| crystal | symmetry | case | functional | remark | result |
|---|---|---|---|---|---|
| half-Heusler ZrNiBi | - | - | HISS | - | density of states within about 0.4 eV of the Fermi level 0.472 states/eV per atom |
| Ge1 Pt1 Zr1 | P63mc | - | PBEsol | - | lowest optical phonon at the zone centre (negative if imaginary) 83.46 cm⁻¹ |
| Al6 Fe3 Mn1 Pt2 | I4mm | - | r2SCAN | doubtful: it relaxed to a cell whose proportions differ from the given one's by over 8% | volume 13.2 Å³/atom |
| At1 H4 N1 | P-43m | As_N center, 1 of 8 replaced | LDA | doubtful: it includes the strain energy of another functional's geometry | substitution energy 3.95 eV |
| Cu4ZnAl3 | Pmma | neutral Zn vacancy, 32-atom cell, from the pure elements | r2SCAN+D3(BJ)-ATM | - | defect formation energy 0.97 eV |
| Au1 Ge1 La1 Zn2 | I4mm | - | PET-OMat-S (machine-learned potential) | - | shear modulus (Hill average) 33.36 GPa; Young's modulus (Hill average) 87.83 GPa; elastic constant C11 119.3 GPa; elastic constant C12 51.87 GPa; elastic constant C13 66.97 GPa; elastic constant C33 106.8 GPa |
| Ac4 H4 S1 Se2 Te1 | C2/m | - | PBEsol | - | mean electron mass 0.32 m_e |
| Ca1 Ni2 Zn3 | P6/mmm | - | LDA | doubtful | density of states within about 0.4 eV of the Fermi level 0.462 states/eV per atom |